{"compound": "MgHfWO6", "space_group": "P42nm", "system": "at 600 K", "method": "DFT-r2SCAN", "wavenumber below which modes carry 50% of the heat in a polycrystal with 100 nm grains [cm-1]": 75, "wavenumber below which modes carry 90% of the heat in a polycrystal with 100 nm grains [cm-1]": 263}
{"compound": "SrCu2(TeO3)2Cl2", "space_group": "#4", "system": "for T = 300 K", "method": "DFT-r2SCAN", "wavenumber below which modes carry 50% of the heat in a polycrystal with 100 nm grains [cm-1]": 40, "wavenumber below which modes carry 90% of the heat in a polycrystal with 100 nm grains [cm-1]": 132}
{"compound": "ZnMnGeO4", "space_group": "#62", "system": "for T = 300 K", "method": "r²SCAN+U", "wavenumber below which modes carry 50% of the heat in a polycrystal with 100 nm grains [cm-1]": 68, "wavenumber below which modes carry 90% of the heat in a polycrystal with 100 nm grains [cm-1]": 199}
{"compound": "MnF2", "space_group": "Pa-3", "system": "at 300 K", "method": "r²SCAN+U", "wavenumber below which modes carry 50% of the heat in a polycrystal with 100 nm grains [cm-1]": 91, "wavenumber below which modes carry 90% of the heat in a polycrystal with 100 nm grains [cm-1]": 217}
{"compound": "Sn4SeS5", "space_group": "C2/m", "system": "at 300 K", "method": "r²SCAN+rVV10", "wavenumber below which modes carry 50% of the heat in a polycrystal with 100 nm grains [cm-1]": 45, "wavenumber below which modes carry 90% of the heat in a polycrystal with 100 nm grains [cm-1]": 118}
{"compound": "InSbO4", "space_group": "#65", "system": "for T = 600 K", "method": "DFT-r2SCAN", "wavenumber below which modes carry 50% of the heat in a polycrystal with 100 nm grains [cm-1]": 121, "wavenumber below which modes carry 90% of the heat in a polycrystal with 100 nm grains [cm-1]": 284}
{"compound": "InTaO4", "space_group": "#12", "system": "for T = 300 K", "method": "DFT-r2SCAN", "wavenumber below which modes carry 50% of the heat in a polycrystal with 100 nm grains [cm-1]": 79, "wavenumber below which modes carry 90% of the heat in a polycrystal with 100 nm grains [cm-1]": 305}
{"compound": "ordered AgIn0.5Ga0.5O2", "space_group": "#164", "system": "for T = 300 K", "method": "DFT-r2SCAN", "wavenumber below which modes carry 50% of the heat in a polycrystal with 100 nm grains [cm-1]": 106, "wavenumber below which modes carry 90% of the heat in a polycrystal with 100 nm grains [cm-1]": 230}
{"compound": "Sr4SnO6", "space_group": "#167", "system": "for T = 300 K", "method": "DFT-r2SCAN", "wavenumber below which modes carry 50% of the heat in a polycrystal with 100 nm grains [cm-1]": 74, "wavenumber below which modes carry 90% of the heat in a polycrystal with 100 nm grains [cm-1]": 237}
{"compound": "Y5Ge4", "space_group": "Cmce", "system": "at 600 K", "method": "DFT-r2SCAN", "wavenumber below which modes carry 50% of the heat in a polycrystal with 100 nm grains [cm-1]": 55, "wavenumber below which modes carry 90% of the heat in a polycrystal with 100 nm grains [cm-1]": 136}
{"compound": "LiNbO3-type MgTiO3", "space_group": "R3c", "system": "at 600 K", "method": "DFT-r2SCAN", "wavenumber below which modes carry 50% of the heat in a polycrystal with 100 nm grains [cm-1]": 136, "wavenumber below which modes carry 90% of the heat in a polycrystal with 100 nm grains [cm-1]": 331}
{"compound": "LiNd2OsO6", "space_group": "P21/c", "system": "at 300 K", "method": "DFT-r2SCAN", "wavenumber below which modes carry 50% of the heat in a polycrystal with 100 nm grains [cm-1]": 61, "wavenumber below which modes carry 90% of the heat in a polycrystal with 100 nm grains [cm-1]": 149}
{"compound": "MnFeOTe", "space_group": "#11", "system": "for T = 300 K", "method": "DFT-r2SCAN", "wavenumber below which modes carry 50% of the heat in a polycrystal with 100 nm grains [cm-1]": 49, "wavenumber below which modes carry 90% of the heat in a polycrystal with 100 nm grains [cm-1]": 225}
{"compound": "PdSi4P4", "space_group": "#1", "system": "for T = 600 K", "method": "DFT-r2SCAN", "wavenumber below which modes carry 50% of the heat in a polycrystal with 100 nm grains [cm-1]": 82, "wavenumber below which modes carry 90% of the heat in a polycrystal with 100 nm grains [cm-1]": 169}
{"compound": "Sm2SiO4Se", "space_group": "#57", "system": "for T = 600 K", "method": "DFT-r2SCAN", "wavenumber below which modes carry 50% of the heat in a polycrystal with 100 nm grains [cm-1]": 70, "wavenumber below which modes carry 90% of the heat in a polycrystal with 100 nm grains [cm-1]": 370}
{"compound": "Cr3B7O13Br", "space_group": "F-43c", "system": "at 300 K", "method": "r²SCAN+U", "wavenumber below which modes carry 50% of the heat in a polycrystal with 100 nm grains [cm-1]": 80, "wavenumber below which modes carry 90% of the heat in a polycrystal with 100 nm grains [cm-1]": 539}